DFT results

formula & symmetry & functional & result \\
\hline
CsF$_{7}$V$_{2}$ & Cmcm & r2SCAN+rVV10 & volume per atom 16 Å³/atom \\
BiS$_{3}$Y & Pnma & HSE06+D3 & volume per atom 22 Å³/atom \\
F$_{4}$Fe & R-3 & r2SCAN+U+rVV10 & enthalpy of formation -2.1 eV per atom \\
Zr3Cd2B4 & P-3m1 & r2SCAN & enthalpy of formation -0.7 eV per atom \\